Calculations on MgTaRh2 (space group I4/mmm) with PET-OMat-S (machine-learned potential) yield an E_f of -0.57 eV/atom.
Calculations on Zr₃Al₃Si₂C₄ (space group P-3m1) with r2SCAN yield an E_f of -0.32 eV/atom.
With r2SCAN, we obtain for ordered Mg₀.₅Cd₀.₅Cu (space group Fm-3m) an E_f of -0.03 eV/atom.
With HSE06, we obtain for CdMnCr₄Se₈ (space group F-43m) an E_f of -0.91 eV/atom.
Calculations on NaAgZnSnS₄ (space group I-4) with r2SCAN+D3(BJ)+SOC yield an E_f of -0.77 eV/atom.
Calculations on NaCaP (space group P-62m) with optB88-vdW yield an E_f of -0.96 eV/atom.
Calculations on Sr₂HfO₃F₂ (space group P4/nmm) with PBEsol yield an E_f of -3.51 eV/atom.
Calculations on Ca2InSn (space group P4/mmm) with PET-OMat-S (machine-learned potential) yield an E_f of -0.56 eV/atom.
Calculations on SrMgTi₂N₄ (space group P4mm) with r2SCAN yield an E_f of -1.41 eV/atom.
Calculations on Mg₂ZnSSe₂ (space group Imm2) with r2SCAN+SOC yield an E_f of -1.29 eV/atom.
Calculations on CdHgZn₂Te₂Se₂ (space group P2) with r2SCAN yield an E_f of -0.54 eV/atom.
Calculations on Ti₃MoSi₂ (space group Cmmm) with r2SCAN yield an E_f of -0.58 eV/atom.
Calculations on ordered CdCl₁.₅Br₀.₅ (space group Pmm2) with rVV10 yield an E_f of -1.20 eV/atom.
With PBEsol, we obtain for Ga3Al2N4Sb (space group R3m) an E_f of -0.71 eV/atom.
With r2SCAN, we obtain for ScTaP₂ (space group R-3m) an E_f of -1.18 eV/atom.
Calculations on KNaTl₂Br₄ (space group P2/m) with r2SCAN yield an E_f of -1.51 eV/atom.
With SCAN, we obtain for MoTaSe₄ (space group P-6m2) (remark: doubtful: it includes the strain energy of another functional's geometry) an E_f of -0.76 eV/atom.
Calculations on Sr₂Ir₂GaSi (space group P4mm) with PBEsol yield an E_f of -0.64 eV/atom.
Calculations on TiNi₆P₄ (space group P-6m2) with r2SCAN-L (remark: doubtful: it includes the strain energy of another functional's geometry) yield an E_f of -0.55 eV/atom.
Calculations on B4P2AsSb (space group Amm2) with LDA (remark: doubtful: it includes the strain energy of another functional's geometry) yield an E_f of -0.05 eV/atom.
Calculations on ScZrIr₂ (space group P4/mmm) with r2SCAN+rVV10 yield an E_f of -1.03 eV/atom.
Calculations on AuAgO2 (space group Pmna) with MACE-MPA-0 (machine-learned potential) (remark: doubtful: it relaxed to a cell whose proportions differ from the given one's by over 8%) yield an E_f of -0.25 eV/atom.
Calculations on zinc oxide (ZnO) (space group P6₃/m) with PBEsol yield an E_f of -1.38 eV/atom. Experimentally, ZnO (zincite, P63mc) has a formation enthalpy of -83.7 kcal/mol (298 K).
With r2SCAN, we obtain for Pb₅C₂Ge₃ (space group Cm) an E_f of 0.77 eV/atom.
Calculations on Bi₇SbSe₁₂ (space group Pm) with rVV10 yield an E_f of -0.34 eV/atom.
With PBEsol, we obtain for LaPtSb (space group I4₁md) an E_f of -1.13 eV/atom.
With PET-MAD-S 1.6 (machine-learned potential), we obtain for InGaSbP (space group P4/nmm) an E_f of 0.04 eV/atom.
Calculations on ScRhCuSi (space group F-43m) with PBEsol yield an E_f of -0.65 eV/atom.
Calculations on TaVN (space group P31m) with PBEsol yield an E_f of -1.04 eV/atom.
Calculations on CuNb₂S₆ (space group P-1) with MACE-MPA-0 (machine-learned potential) yield an E_f of -0.53 eV/atom.
Calculations on Ti₄TaCo₅ (space group P4/mmm) with r2SCAN (remark: doubtful: it includes the strain energy of another functional's geometry) yield an E_f of -0.33 eV/atom.
Calculations on RhPt₂Zn₃ (space group P4/mmm) with LDA (remark: doubtful: it includes the strain energy of another functional's geometry) yield an E_f of -0.50 eV/atom.